compound	symmetry	case	method	remark	result
NiO(acac)(ad) → Ni(acac)(ad) + O(ad) on nickel (111)	-	acac: acetylacetonate	RPBE//rev-vdW-DF2	the top lies below the separated reactants or products	E_a from the adsorbed reactant -0.02 eV
Mo dopant at the coincidence-matched Ru(0001)–Ti(0001) heterointerface	-	one solute atom per 1.01 nm², matched at 16:13 surface cells, rotated by 13.9°, Ti strained by 2.2% and 2.2%	r2SCAN	this method missed its lab check; an idealized interface, with no sites tried inside the Ti; the conductor would break within itself first	free-surface minus interface segregation energy per solute atom (Rice-Wang, negative = embrittling), with the solute on the Ti fracture surface 2.12 eV; ΔW_sep per unit area, solute staying with the Ti slab on separation 0.34 J m-2
amorphous InGaO_x (In/Ga = 3/1)	-	O atom (neighbours Ga at 1.82 Å (which has 4 O), In at 2.10 Å (6 O), In at 2.21 Å (6 O); 2.4 Å from the defect) at interstitial H (charge -1; as H on metal; nearest metals In at 1.8 Å, In at 2.0 Å, Ga at 2.4 Å, In at 2.9 Å and In at 3.5 Å)	r2SCAN	such values missed their lab check; a learned potential made the glass; usually not the lowest form at this charge; includes a lasting rearrangement of the glass	¹⁷O C_Q 5.44 MHz; asymmetry parameter η of the electric field gradient tensor 0.51
tetragonal (P42/nmc) ZrO2 with La on 12.5% of the cation sites and compensating vacancies on 3.12% of the O sites, with the dopants filling adjacent cation planes in turn, normal to the polar phase's a axis	-	stress-free, Zr28La4O62 cell	r2SCAN+rVV10	this method missed its lab check; the tetragonal cell is distorted, and is tetragonal only on average; the cell is held, and may deform if free; functionals disagree widely	⟨ε^S⟩, static relative permittivity 49.7; ε_min^S (static, smallest principal value) 28.5; middle principal static relative permittivity at fixed strain 36.0; highest principal component of the static clamped-strain permittivity 84.5
P-substituted RhAl(110) (one Al replaced in the terminating Al/Rh plane)	-	-	rev-vdW-DF2	-	P z-coordinate relative to the top atoms of the clean slab (positive towards vacuum) -0.05 angstrom; displacement Δr of P from its nominal lattice site 0.05 angstrom; shortest d(P–Rh) 2.49 angstrom; shortest d(P–Al) 3.02 angstrom; net charge on phosphorus (Bader partitioning) -0.19 e; greatest distance moved by a host atom 0.10 angstrom
wurtzite-type GaN with boron substituted on 8.33% of the cation sites	-	(0001) film at -1% biaxial strain, one quasi-random Ga44B4N48 cell, single domain	PBEsol	the same calculation in r2SCAN+rVV10 missed its lab check	effective d33 of a film clamped by its substrate, along the film normal 1.13 pm/V
hydroxylated HfO2 (monoclinic) (-111), 2.3 terminal + 2.3 bridging OH/nm^2	-	reaction (O)2HfCl2* + H2O → (O)2HfCl(OH)* + HCl (co-reactant's ligand exchange; following O-H* + HfCl4 → O-HfCl3* + HCl and then O-H* + O-HfCl3* → (O)2HfCl2* + HCl; the grafted Hf is bonded to two O of the surface), 1.31 nm² cell	ωB97M-V//r2SCAN+rVV10	r2SCAN+rVV10 missed its lab check on barriers; a higher saddle may lie on the way; the products lie above the transition state; the reference surface relaxed to a lower form; the saddle covers only part of the step	activation barrier relative to the adsorbed state 1.51 eV; apparent barrier referenced to separated reactants -0.03 eV; ΔE‡_overall, largest rise from any state to a subsequent one, desorption step included 1.97 eV
magnesium oxide	-	Cu on the Mg site, charge -1, no free-carrier scattering, 1e20 defects/cm³	r2SCAN + T-matrix and Boltzmann transport	this method missed its lab check on dopants that give free carriers; the defect's scattering is probably a little low	mean defect scattering rate of 2 THz phonons 1.3 ns⁻¹; mean defect scattering rate of 3 THz phonons 180 ns⁻¹; mean defect scattering rate of 4 THz phonons 52 ns⁻¹; mean defect scattering rate of 6 THz phonons 29 ns⁻¹; mean defect scattering rate of 8 THz phonons 69 ns⁻¹; mean defect scattering rate of 12 THz phonons 100 ns⁻¹
Si–C bond cleavage in the SiC or SiCO cluster model Si(OH)3-C(SiH3)3 by F⁻ in aqueous solution	-	3 further explicit waters, etchant at 1 mol/L, associative path	ωB97M-V/C-PCM//B3LYP-D4	this method missed its lab check	ΔG‡(25 °C, largest rise from reactants or any earlier minimum) 69.5 kJ mol⁻¹; per-bond log10 TST rate (rate in s⁻¹) for 1 M etchant at T = 25 °C 0.6
splitting of the HCl adsorbate into chlorine and hydrogen adatoms on the silicon-terminated (011) face of IrSi (unit-cell edges b < a < c)	-	-	rev-vdW-DF2	not checked against measurements	energy of reaction with all species adsorbed separately -1.39 eV
molybdenum disilicide	I4/mmm	oxygen atoms inserted at random interstitial positions, 5.8 per 100 lattice sites	r2SCAN on PBEsol geometries	-	Fermi-level DOS per atom 0.077 states/(eV atom)
antipolar orthorhombic (Pbca) HfO2 doped with 6.25 cat.% Ce	-	clamped to the polar phase's (001) plane at -3% biaxial strain, in its own lowest orientation, one quasi-random Hf30Ce2O64 cell	LDA	not checked against measurements	theoretical electronic band gap (counting any defect levels) 2.37 eV